First-principles data

According to r²SCAN, Br bound to the N vacancy in orthorhombic MoN (molybdenum mononitride) (space group No. 62) (bromine with 6 Mo and 8 N in its coordination shell) (remark: rough, from a coarse k-mesh) has a relaxation volume ΔV_rel of 14.3 Å^3.

According to HSE06, N on O's site next to interstitial Na in alpha-quartz SiO2 (space group P3221) (charge -1, spin 1/2, about C1 symmetry, nucleus: Na with 3 O at 2.25 to 2.27 Å and 1 N at 2.28 Å, part of the defect, 2.8 Å from the atom with the most spin) (remark: this charge is never the stable one) has an e²qQ/h for ²³Na of -4.72 MHz, a quadrupole asymmetry parameter of 0.61, a Voronoi spin population of the atom of 0.125 electrons, a local s-channel spin population (PAW-sphere projection) of 0.014 electrons and a Np↑ − Np↓ in the atom's PAW sphere of 0.009 electrons.

According to PBEsol on HSE06 geometries, germanium substituting for gallium complexed with nitrogen substituting for oxygen in monoclinic gallia (charge +1, spin 1/2, on the Ga site with 4 O at a mean 1.84 Å and the O site with 3 Ga at a mean 1.87 Å, about C1 symmetry, nucleus: Ga with 4 O at 1.83 to 1.86 Å, 3.42 Å from the atom with the most spin) has a Voronoi spin population of the atom of -0.001 electrons.

At the HSE06 level, As on Ga's site next to O on As's site in zinc-blende GaAs (space group F-43m) (charge 0, spin 1/2, about C3v symmetry, nucleus: Ga with 4 As at 2.45 to 2.49 Å, 6.82 Å from the atom with the most spin, mean of 6 alike) (remark: this charge is never the stable one; the cell is far too small for this state; the isotropic part lacks core polarization) shows a ⁶⁹Ga A-tensor eigenvalue of least magnitude of 116 MHz, a gallium-69 hyperfine parameter along the principal axis of second-strongest coupling of 117 MHz and a gallium-69 hyperfine parameter along the principal axis of strongest coupling of 122 MHz.

According to HSE06, palladium substituting for titanium in rutile (titanium(IV) oxide) (net magnetization 2 μB (q = +2), 1 μB (q = +1)) (remark: the same atoms are lower as another defect; depends on the cell's size; from an extrapolated curve; such barriers missed their lab check, and real ones can be far lower) has a classical barrier for electron capture at charge state +2 (configuration-coordinate diagram) of 1.48 eV and a non-radiative electron-capture barrier by Marcus theory, starting from charge state +2 of 1.06 eV.

According to harmonic transition-state theory on optB88-vdW//rev-vdW-DF2, N2H4* → 2 NH2* on acac-precovered Rh(211) (1.7 acac/nm²) (1.78 nm² cell, acac: acetylacetonate) (remark: the same calculation in rev-vdW-DF2 missed its lab check on clean surfaces' barriers; any barrier to entering the layer is left out) has a base-10 logarithm of the reaction probability per incident gas molecule at 300 °C, if not blocked by the layer of 0.0.

According to r²SCAN on r²SCAN+rVV10 geometries, the reaction La-O + H2 → La-H + H-O of one molecule with one La-O bond in La₂O₃ glass (single typical site: bond length 2.41 Å, La under attack with 7 O neighbors, departing O with 3 La neighbors and angles to the bond of 104° and 122°) (remark: not checked against measurements; a learned potential made the glass; other bonds change too; the search is unsure in glasses with a metal; includes a lasting rearrangement of the glass) has an energy of the unreacted molecule adjacent to the bond vs. the isolated molecule and guest-free glass of 0.62 eV.

At the ωB97M-V/SMD//B3LYP-D4 level, aqueous Ta-O scission with OH⁻ as the etching species (TaO(OH)₂-OTaO(OH)₂ cluster for Ta₂O₅) (microsolvated by 3 additional H2O, c(etchant) = 1 mol/L, bond hydrolysis) (remark: this method missed its lab check; the metal has fewer neighbors than in many solids, so may react far more easily than its film; the metal may hold too few waters; ωB97M-V's barriers on metals are below measured ones; forms with a further bridge, which can be much lower, were left out) shows a Gibbs free energy barrier at 25 °C (largest rise from the reactants or any preceding minimum) of 52.5 kJ/mol and a common logarithm of the transition-state theory (TST) rate per bond per second in 1 molar etchant at 25 °C of 3.6.

At the r²SCAN level, an O atom (bonded to 2 In, 1 Ga and 1 Zn; 2.56 Å from the defect) at an O vacancy (charge +2; the missing O was bonded to 2 In and 1 Ga; nearest metals Ga at 2.3 Å, In at 2.5 Å, In at 2.6 Å, Zn at 2.9 Å and In at 3.1 Å) in amorphous In-Ga-Zn-O (In:Ga:Zn = 3:2:1) (remark: such values missed their lab check; a learned potential made the glass) shows a nuclear quadrupole coupling constant C_Q of ¹⁷O of -1.65 MHz and a η (EFG) of 0.44.

At the LAK on r²SCAN geometries level, a Ga atom (bonded to 4 O; to 5 O without the defect; 3.03 Å from the defect) at an O vacancy holding one H (charge +1; as H on metal; the missing O was bonded to 1 In and 3 Ga; nearest metals Ga at 1.9 Å, Ga at 1.9 Å, Ga at 2.4 Å, In at 2.7 Å and Ga at 3.2 Å) in a-In-Ga-O (cation ratio In:Ga = 1:2) (remark: such values missed their lab check; a learned potential made the glass) shows a gallium-71 quadrupolar coupling C_Q of -17.5 MHz.

According to HSE06, interstitial chlorine in triclinic ordered GeSe₀.₂₅S₀.₇₅ (space group No. 2) (ordered phase of the alloy) (remark: this charge state isn't settled) has a shortest Cl–Ge bond length, q = +1 of 2.11 Å and a shortest Cl–Ge bond length, q = -1 of 2.21 Å.

According to r²SCAN ΔSCF on HSE06 geometries, an N atom (bonded to 2 Al at 1.92 to 1.99 Å and 2 Ga at 1.94 to 1.96 Å; 3.2 Å from the defect's centre; 0.8 Å into the Al0.25Ga0.75N from the interface at the N face (000-1) of Al0.25Ga0.75N) at an N dangling bond (backed by three Ga) with O in place of the N (charge 0; 1.2 Å into the Al0.25Ga0.75N from the interface at the N face (000-1) of Al0.25Ga0.75N) in a stack of Al2O3 on Al0.25Ga0.75N(0001) (remark: atoms' shifts narrowly missed their lab check; one small model of the interface; the glass has partly ordered) has a N 1s core-level shift (CLS) from the mean binding energy inside the Al₀.₂₅Ga₀.₇₅N in the absence of the defect of 0.05 eV.

According to r²SCAN+rVV10, the reaction Si-O + HCl → Si-Cl + H-O of one molecule with one Si-O bond in Hf₂Si₂O₅N₂ glass (unperturbed glass, typical 1.62 Å Si–O bond, attacked Si bonded to 4 O, the O that leaves bonded to 1 Si and 2 Hf at 125° and 126° to the bond) (remark: a learned potential made the glass) has a q_Bader(attacked Si) of 3.24 e and a net Bader charge on the departing O of -1.53 e.

According to transition-state theory with Eckart tunneling on ωB97M-V//ωB97X-D3(BJ), the gas-phase proton-transfer reaction PtF₆ + H₂O₂ → Pt(OOH)F₅ + HF (remark: this method missed its lab check on rates; in ωB97M-V at 300 °C it's limited by collisions, so only an upper bound; overstated, as the saddle lies below the reactants; strong spin-orbit coupling is left out) has a log₁₀ reaction probability per collision (100 °C, high-pressure limit) of 0.0, a log₁₀ reaction probability per collision (200 °C, high-pressure limit) of 0.0, a log₁₀ reaction probability per collision (300 °C, high-pressure limit) of 0.0 and a log₁₀ reaction probability per collision (400 °C, high-pressure limit) of 0.0.

According to RPBE//rev-vdW-DF2, the reaction Cu(Me-amd)* → Cu* + Me-amd* on Al-terminated θ-CuAl2(001) precovered with 2.7 CH3CH(CH2)CH3 per nm² (1.46 nm² cell, Me-amd: N,N'-dimethylacetamidinate) (remark: the saddle has no imaginary mode on a rigid slab; the surface itself rearranges; the search may have missed a lower arrangement of the layer; the clean surface was searched harder than the layer) has a transition-state energy relative to that on the clean surface, both referenced to the gas phase of 0.86 eV.

At the ωB97X-D3(BJ) level, the reactant complex of the gas-phase protolysis Sc(NH2)2Br + NH3 → Sc(NH2)3 + HBr (singlet) shows an entropy difference ΔS vs. free reactants (298 K, 1 bar) of -125.7 J/(mol K) and a total Hirshfeld charge of the reactant 1 fragment of -0.27 e.